Simulation summary

Task: estimate the DFT-PBEsol result for In2Al2N3P (Cm) (+1% uniaxial strain along [001]).
Answer: energy relative to the unstrained cell 0.722 meV/atom and uniaxial stress, positive in tension 1.547 GPa

Task: estimate the DFT-PBEsol result for ordered Si₀.₅Sn₀.₅ (Fmmm, No. 69) (+1.6% biaxial strain in the (010) plane).
Answer: energy relative to the unstrained cell 3.870 meV/atom and mean in-plane stress, positive in tension 1.409 GPa

Q: What does DFT (LDA) give for beta-cristobalite SiO₂ (I-42d, No. 122) (+1.6% biaxial strain in the (001) plane)?
A: The energy relative to the unstrained cell is 0.773 meV/atom and the mean in-plane stress, positive in tension is 0.577 GPa.

Q: What does DFT-PBEsol give for Sn₂Pb₂Se₂TeS (Cm, No. 8) (-0.8% uniaxial strain along [010])?
A: The energy relative to the unstrained cell is 0.317 meV/atom and the uniaxial stress, positive in tension is -0.456 GPa.